When a Zn atom (bonded to 4 O; 3.55 Å from the defect) at interstitial H (charge +1; as a hydroxyl; nearest metals In at 2.6 Å, In at 2.7 Å, Zn at 2.8 Å, Zn at 3.0 Å and In at 3.1 Å) in a-InGaZnO4 at a low density of 5.53 g/cm³ is calculated with r2SCAN (remark: not checked against measurements; a learned potential made the glass; without the cell's charged background, about 0.2 eV higher per unit of positive charge; with the core hole its sign may differ), the initial-state zinc 1s core-electron binding energy minus its mean value in the film without defects is 0.06 eV and the initial-state zinc 1s core-electron binding energy minus that of the same atom without the defect is -0.08 eV.